First-principles data

At the DFT code (r2SCAN) level, phosphorus in the (001) face of silicon at +3 percent strain with the aluminum chemical potential set to Δμ = −1 eV shows a surface energy γ of 1.41 J m⁻², a potential for clearing of -0.350 eV, a margin to a phase boundary of 0.65 eV and a segregation energy ΔE_seg of -1.35 eV. At the r2SCAN level, germanium in the (001) face of silicon at −3 percent strain with the bromine chemical potential set to Δμ = −0.6 eV shows a surface energy γ of 1.00 J m⁻², a potential for clearing of -1.01 eV, an averaged surface stress of -0.00398 N/m, a margin to a phase boundary of 0.38 eV and a segregation energy ΔE_seg of -0.0270 eV. At the VASP (PBE) level, bismuth in the (001) face of germanium at −2 percent strain with the antimony chemical potential set to Δμ = −0.42 eV shows a surface energy γ of 0.625 J m⁻², a potential for clearing of -0.615 eV, a margin to a phase boundary of 0.20 eV and a segregation energy ΔE_seg of -1.66 eV.